Calculated properties

Compound  Symmetry  Case  Functional  Result  observed
AcLaTl2Te3Se  C2/m  +0.5% biaxial strain in the (001) plane  r²SCAN  effective mass of electrons 0.78 m₀  -
ZnS  P3m1  -  SCAN0  theoretical lowest direct bandgap 4.369 eV  ZnS (sphalerite, F-43m): band gap = 3.6 eV
RhCu7  Fm-3m  -  HSE  Voigt-Reuss-Hill Poisson ratio ν_VRH 0.351; longitudinal wave speed cL in a polycrystal 4.730 km s⁻¹; polycrystalline transverse sound velocity 2.264 km s⁻¹; θD from the mean sound velocity 328.9 K  -
W4MoGe3  I4/mcm  at the lattice parameters of Nb4MoGe3  GGA-PBEsol  theoretical energy gap 0.0 eV  -